Computed values

1. RuWO4 (Cmmm), 1 + 1 superlattice: WC density of states within about 0.4 eV of the Fermi level 0.497 states/eV per atom, shear modulus (Hill average) 108.3 GPa, Young's modulus (Hill average) 288.1 GPa, highest zone-centre vibration of the computed cell 772.9 cm⁻¹, Poisson's ratio (Hill average) 0.330, longitudinal speed of sound in a polycrystal 6.914 km/s
2. Pd6SeS (Amm2), 1 + 1 superlattice: GGA-PBEsol density of states within about 0.4 eV of the Fermi level 0.570 states/eV per atom, highest zone-centre vibration of the computed cell 358.1 cm⁻¹
3. AlCu2InS2Se2 (P1, No. 1): r²SCAN formation energy -0.73 eV per atom
4. Cu2MgS4Sn (P-42m, No. 111): GGA-PBEsol volume 20.2 Å³ per atom
5. rhombohedral moly disulfide: BEEF-vdW formation energy -0.91 eV per atom [experiment: MoS2 (2H, P63/mmc): formation enthalpy = -276.14 kJ/mol (298 K)]
6. S4SnTi (P-4m2, No. 115), m/n superlattice, m = 2, n = 2: SCAN theoretical band gap 0.64 eV
7. CaCsMgRbSb2 (Pmm2, No. 25), m/n superlattice, m = 1, n = 1: r²SCAN shear modulus (Hill average) 10.56 GPa, Young's modulus (Hill average) 26.91 GPa, Poisson's ratio (Hill average) 0.274, longitudinal speed of sound in a polycrystal 3.013 km/s, transverse speed of sound in a polycrystal 1.682 km/s, elastic Debye temperature 164.4 K
8. GaTa3 (Cmcm, No. 63): optB86b-vdW formation energy -0.14 eV per atom
9. AsCuSSi (R3m, No. 160): LDA (remark: doubtful: the gap is so narrow that the bands may be inverted) hole mass (harmonic mean over directions) 0.262 m_e
10. PbSeTeZn, free-standing 2D crystal, bilayer, 180° twist, Se above a hollow site: vdW-DF3-opt1 (remark: doubtful) ionization potential 5.43 eV
11. Ge4MoW (Cmmm, No. 65), m/n superlattice, m = 1, n = 1: MS2 density of states within about 0.4 eV of the Fermi level 0.239 states/eV per atom
12. Mn2AlGa (P4/mmm): HSE density of states within about 0.4 eV of the Fermi level 0.403 states/eV per atom, spin polarisation near the Fermi level -41.15 %, largest spin moment on one atom 3.544 μB
13. Bi2NiRhSr (P4/nmm, No. 129): TPSS density of states within about 0.4 eV of the Fermi level 0.665 states/eV per atom
14. Mo2PSi (Pmc21, No. 26), m/n superlattice, m = 1, n = 1: AM05 (remark: doubtful: the average over energy may be far from the value at the Fermi level itself, and can even change the other way) density of states within about 0.4 eV of the Fermi level 0.521 states/eV per atom
15. AgAuBa4F2O4 (C2/m, No. 12): GGA-PBEsol (remark: doubtful) mean electron effective mass 0.89 electron masses
16. Al2AsP (P-6m2, No. 187), m/n superlattice, m = 3, n = 3: r²SCAN elastic Debye temperature 436.3 K